Simulation summary

vdW-DF3-opt1 predicts that V2WSi5Ge (C2) (remark: doubtful: it includes the strain energy of another functional's geometry) has a formation energy referenced to the C222 phases of V2WSi6 and V2WGe6 of 17.77 meV atom⁻¹.